Within PBEsol, In4AlP4Sb [#44] (remark: without LO-TO splitting) is found to have an ω_max(Γ) of 385 cm-1.

W2Ga2Al7 [#12] was studied in PET-OMat-S (machine-learned potential) (remark: without LO-TO splitting), where its ω_max(Γ) equals 361 cm-1.